Calculated properties

Compound	System	Method	Remark	Result
3-atom Cu cluster on TiN(111) capped by 1 ML O occupying the N sites of the following layer	lowest form found, unreacted with the surface	r²SCAN+rVV10	this method missed its lab check; an idealized termination	binding energy per atom against isolated adatoms (positive if bound) 0.50 eV; energy to detach one atom as an isolated adatom 1.46 eV; energy per atom relative to the bulk metal 1.64 eV; binding energy per atom against free atoms (positive if bound) 2.49 eV
5-atom Mn cluster on the W(110) surface	lowest form found, unreacted with the surface	PBEsol	the same calculation in r2SCAN+rVV10 missed its lab check	binding energy per atom against isolated adatoms (positive if bound) 0.34 eV; energy to detach one atom as an isolated adatom 0.64 eV; binding energy per atom against free atoms (positive if bound) 4.25 eV; energy to split into adsorbed clusters of 3 and 2 atoms 0.64 eV
Mo5 cluster adsorbed on clean ZrN(100)	lowest form found, unreacted with the surface	PBEsol	the same calculation in r2SCAN+rVV10 missed its lab check	binding energy per atom against isolated adatoms (positive if bound) 1.67 eV; energy to detach one atom as an isolated adatom 1.75 eV; energy per atom relative to the bulk metal 1.83 eV; binding energy per atom against free atoms (positive if bound) 5.29 eV; energy to split into adsorbed clusters of 3 and 2 atoms 2.83 eV
Sb_3/ML-MoS2 (ML = monolayer)	lowest form found, unreacted with the surface	r²SCAN+rVV10	this method missed its lab check	binding energy per atom against isolated adatoms (positive if bound) 1.67 eV; energy to detach one atom as an isolated adatom 2.38 eV; binding energy per atom against free atoms (positive if bound) 1.94 eV
Ta_3/ML-WSe2 (ML = monolayer)	lowest form found, unreacted with the surface	rev-vdW-DF2	the same calculation in r2SCAN+rVV10 missed its lab check; rests on an intact structure that is metastable against reacting with the surface	binding energy per atom against isolated adatoms (positive if bound) 2.59 eV; energy to detach one atom as an isolated adatom 4.60 eV
3-atom In cluster on Ru(0001), with a full layer of H in fcc hollows	lowest form found, unreacted with the surface	r²SCAN+rVV10	this method missed its lab check	binding energy per atom against isolated adatoms (positive if bound) 0.05 eV; energy to detach one atom as an isolated adatom 0.12 eV; binding energy per atom against free atoms (positive if bound) 2.61 eV
2-atom Cu cluster on bare C54-TiSi2(001)	lowest form found, including any reaction with the surface	RPBE	the same calculation in r2SCAN+rVV10 missed its lab check; may include a change of the surface itself; it reacts with the surface, and a lower structure may well be missing; the thin slab distorts; the surface is metastable, as it has a lower form	binding energy per atom against isolated adatoms (positive if bound) -0.25 eV
adsorbed copper cluster of 3 atoms on graphene	lowest form found, unreacted with the surface	rev-vdW-DF2	the same calculation in r2SCAN+rVV10 missed its lab check	binding energy per atom against isolated adatoms (positive if bound) 1.21 eV; energy to detach one atom as an isolated adatom 1.41 eV; energy per atom relative to the bulk metal 1.99 eV; binding energy per atom against free atoms (positive if bound) 1.61 eV
a 2-atom Rh cluster on bare α-MoO3(010)	lowest form found, unreacted with the surface	HSE06+D3(BJ)//r²SCAN+rVV10	the same calculation in r2SCAN+rVV10 missed its lab check; an atom lies within the surface; the program warned about an electronic state	binding energy per atom against isolated adatoms (positive if bound) 0.02 eV; energy to detach one atom as an isolated adatom 0.05 eV; binding energy per atom against free atoms (positive if bound) 2.93 eV
Co_4 adsorbed on a 2D h-BN monolayer	lowest form found, unreacted with the surface	r²SCAN+rVV10	this method missed its lab check	binding energy per atom against isolated adatoms (positive if bound) 1.38 eV; energy to detach one atom as an isolated adatom 2.22 eV; binding energy per atom against free atoms (positive if bound) 2.13 eV; energy to split into adsorbed clusters of 2 and 2 atoms 2.11 eV
Ta4 cluster adsorbed on clean GaN(10-10)	lowest form found, unreacted with the surface	PBEsol	the same calculation in r2SCAN+rVV10 missed its lab check; rests on an intact structure that is metastable against reacting with the surface; the flat form isn't level	binding energy per atom against isolated adatoms (positive if bound) 0.46 eV; energy to detach one atom as an isolated adatom 1.34 eV; energy per atom relative to the bulk metal 1.93 eV; binding energy per atom against free atoms (positive if bound) 7.00 eV; energy to split into adsorbed clusters of 2 and 2 atoms 2.73 eV
a 6-atom Ni cluster on monolayer MoSe2	lowest form found, unreacted with the surface	rev-vdW-DF2	the same calculation in r2SCAN+rVV10 missed its lab check	binding energy per atom against isolated adatoms (positive if bound) 0.16 eV; energy per atom relative to the bulk metal 1.71 eV
Ru_2 on H-terminated Ge(100)-(2×1), one H per dimer atom	lowest form found, including any reaction with the surface	PBEsol	the same calculation in r2SCAN+rVV10 missed its lab check; may include a change of the surface itself; it reacts with the surface, and a lower structure may well be missing	binding energy per atom against isolated adatoms (positive if bound) 0.17 eV; energy per atom relative to the bulk metal 1.97 eV; binding energy per atom against free atoms (positive if bound) 5.80 eV
a 4-atom Ru cluster on hydroxylated α-Al2O3(0001), with 15.3 bridging OH per nm²	lowest form found, unreacted with the surface	rev-vdW-DF2	the same calculation in r2SCAN+rVV10 missed its lab check; rests on an intact structure that is metastable against reacting with the surface	binding energy per atom against isolated adatoms (positive if bound) 2.88 eV; energy to detach one atom as an isolated adatom 4.59 eV
clean distorted cubic TaN(100) surface with an adsorbed Mo_2 cluster	lowest form found, unreacted with the surface	r²SCAN+rVV10	this method missed its lab check; rests on an intact structure that is metastable against reacting with the surface; the program warned about an electronic state; the slab's magnetism may be an artefact; a soft, vacancy-free slab, unlike the real crystal	binding energy per atom against isolated adatoms (positive if bound) 0.73 eV; energy to detach one atom as an isolated adatom 1.46 eV; energy per atom relative to the bulk metal 2.43 eV; binding energy per atom against free atoms (positive if bound) 3.56 eV
a 4-atom Co cluster on bare monoclinic HfO2(-111)	lowest form found, unreacted with the surface	HSE06+D3(BJ)//r²SCAN+rVV10	the same calculation in r2SCAN+rVV10 missed its lab check; rests on an intact structure that is metastable against reacting with the surface; the program warned about an electronic state	binding energy per atom against isolated adatoms (positive if bound) 0.79 eV
6-atom Mo cluster on the Ti(0001) surface	lowest form found, unreacted with the surface	RPBE	the same calculation in r2SCAN+rVV10 missed its lab check; rests on an intact structure that is metastable against reacting with the surface; the slab's magnetism may be an artefact	binding energy per atom against isolated adatoms (positive if bound) 0.69 eV; energy to detach one atom as an isolated adatom 0.89 eV; energy per atom relative to the bulk metal 0.77 eV; binding energy per atom against free atoms (positive if bound) 4.88 eV; energy to split into adsorbed clusters of 4 and 2 atoms 0.88 eV; energy to split into adsorbed clusters of 3 and 3 atoms 1.12 eV
Rh_3/ML-MoTe2 (ML = monolayer)	lowest form found, unreacted with the surface	r²SCAN+rVV10	this method missed its lab check; rests on an intact structure that is metastable against reacting with the surface	binding energy per atom against isolated adatoms (positive if bound) 0.38 eV; energy per atom relative to the bulk metal 2.34 eV; binding energy per atom against free atoms (positive if bound) 3.45 eV
supported Ag_4 cluster on bare β-phase Si3N4(0001)	lowest form found, unreacted with the surface	rev-vdW-DF2	the same calculation in r2SCAN+rVV10 missed its lab check; the surface is metastable, as it has a lower form	binding energy per atom against isolated adatoms (positive if bound) 0.31 eV; energy to detach one atom as an isolated adatom 0.43 eV; energy per atom relative to the bulk metal 0.39 eV; binding energy per atom against free atoms (positive if bound) 2.37 eV; energy to split into adsorbed clusters of 2 and 2 atoms 0.29 eV
a 5-atom Rh cluster on bare RuAl(110)	lowest form found, unreacted with the surface	PBEsol	the same calculation in r2SCAN+rVV10 missed its lab check; a larger cell may hold a lower, longer shape	binding energy per atom against isolated adatoms (positive if bound) 0.38 eV; energy to detach one atom as an isolated adatom 0.74 eV; energy per atom relative to the bulk metal 0.57 eV; binding energy per atom against free atoms (positive if bound) 6.10 eV; energy to split into adsorbed clusters of 3 and 2 atoms 0.51 eV
adsorbed Ir cluster of 6 atoms on alpha-cristobalite SiO2 (101) having 4.9 NH2 sites per nm²	lowest form found, unreacted with the surface	HSE06+D3(BJ)//r²SCAN+rVV10	the same calculation in r2SCAN+rVV10 missed its lab check; may include a change of the surface itself; the surface is metastable, as it has a lower form	binding energy per atom against isolated adatoms (positive if bound) 1.13 eV; binding energy per atom against free atoms (positive if bound) 4.02 eV
3-atom In cluster on the Cu(111) surface	lowest form found, unreacted with the surface	PBEsol	the same calculation in r2SCAN+rVV10 missed its lab check	binding energy per atom against isolated adatoms (positive if bound) 0.04 eV; energy to detach one atom as an isolated adatom 0.11 eV; binding energy per atom against free atoms (positive if bound) 2.96 eV
3-atom Sb cluster on the unpassivated (001) surface of β-Mo2N-type tetragonal W2N	lowest form found, unreacted with the surface	PBEsol	the same calculation in r2SCAN+rVV10 missed its lab check; the surface is metastable, as it has a lower form	binding energy per atom against isolated adatoms (positive if bound) -0.81 eV; energy to detach one atom as an isolated adatom -0.11 eV; binding energy per atom against free atoms (positive if bound) 4.43 eV
Ta_6/ML-WS2 (ML = monolayer)	lowest form found, unreacted with the surface	PBEsol	the same calculation in r2SCAN+rVV10 missed its lab check; rests on an intact structure that is metastable against reacting with the surface	binding energy per atom against isolated adatoms (positive if bound) 3.55 eV; energy to detach one atom as an isolated adatom 5.00 eV; energy per atom relative to the bulk metal 2.60 eV; binding energy per atom against free atoms (positive if bound) 6.34 eV; energy to split into adsorbed clusters of 3 and 3 atoms 5.29 eV
Zn6 cluster adsorbed on clean AlN(10-10)	lowest form found, unreacted with the surface	rev-vdW-DF2	the same calculation in r2SCAN+rVV10 missed its lab check; a larger cell may hold a lower, longer shape	binding energy per atom against isolated adatoms (positive if bound) 0.12 eV; energy to detach one atom as an isolated adatom 0.09 eV; energy per atom relative to the bulk metal 0.23 eV; binding energy per atom against free atoms (positive if bound) 0.87 eV; energy to split into adsorbed clusters of 3 and 3 atoms 0.56 eV
a 5-atom Mo cluster on Mo(110)	lowest form found, unreacted with the surface	r²SCAN+rVV10	this method missed its lab check	binding energy per atom against isolated adatoms (positive if bound) 0.40 eV; energy to detach one atom as an isolated adatom 0.35 eV; energy per atom relative to the bulk metal 0.74 eV; binding energy per atom against free atoms (positive if bound) 5.25 eV; energy to split into adsorbed clusters of 3 and 2 atoms 0.79 eV
Ru_3/Si(100)-(2×1) with each dimer capped by one OH and one H, all OH groups lying along one side of the row	lowest form found, including any reaction with the surface	r²SCAN+rVV10	this method missed its lab check; an atom lies within the surface; it reacts with the surface, and a lower structure may well be missing	binding energy per atom against isolated adatoms (positive if bound) 0.40 eV; energy per atom relative to the bulk metal 1.25 eV; binding energy per atom against free atoms (positive if bound) 5.42 eV
Ir_6 on clean rutile TiO2(110)	lowest form found, unreacted with the surface	PBEsol	the same calculation in r2SCAN+rVV10 missed its lab check; depends on the slab's thickness	binding energy per atom against isolated adatoms (positive if bound) 2.57 eV; energy to detach one atom as an isolated adatom 2.99 eV; energy per atom relative to the bulk metal 2.55 eV; binding energy per atom against free atoms (positive if bound) 5.83 eV; energy to split into adsorbed clusters of 4 and 2 atoms 3.43 eV; energy to split into adsorbed clusters of 3 and 3 atoms 3.85 eV
Al3 cluster adsorbed on clean InP(110)	lowest form found, unreacted with the surface	rev-vdW-DF2	the same calculation in r2SCAN+rVV10 missed its lab check; may include a change of the surface itself; the flat form isn't level	binding energy per atom against isolated adatoms (positive if bound) 0.31 eV; energy to detach one atom as an isolated adatom 0.73 eV; energy per atom relative to the bulk metal 0.59 eV; binding energy per atom against free atoms (positive if bound) 2.76 eV
a 5-atom Rh cluster on bare NiAl(110)	lowest form found, unreacted with the surface	r²SCAN+rVV10	this method missed its lab check	binding energy per atom against isolated adatoms (positive if bound) 0.41 eV; energy per atom relative to the bulk metal 0.78 eV; binding energy per atom against free atoms (positive if bound) 5.01 eV; energy to split into adsorbed clusters of 3 and 2 atoms 0.75 eV
Au6 cluster adsorbed on clean GaAs(110)	lowest form found, unreacted with the surface	r²SCAN+rVV10	this method missed its lab check; the flat form isn't level	binding energy per atom against isolated adatoms (positive if bound) 0.67 eV; energy per atom relative to the bulk metal 0.68 eV; binding energy per atom against free atoms (positive if bound) 3.14 eV; energy to split into adsorbed clusters of 4 and 2 atoms 0.70 eV; energy to split into adsorbed clusters of 3 and 3 atoms 0.55 eV
Ir4 cluster adsorbed on clean TiC(100)	lowest form found, unreacted with the surface	RPBE	the same calculation in r2SCAN+rVV10 missed its lab check	binding energy per atom against isolated adatoms (positive if bound) 0.83 eV; energy to detach one atom as an isolated adatom 0.91 eV; energy per atom relative to the bulk metal 1.32 eV; binding energy per atom against free atoms (positive if bound) 5.21 eV